- fcc Ir(100) slab with one F adsorbate atom per surface supercell, surface cell area 118 Å²: DFT (r2SCAN) (remark: not checked against measurements) fraction of reflected electrons that keep their in-plane wavevector 0.87, fraction of electrons reflected into another band 0.20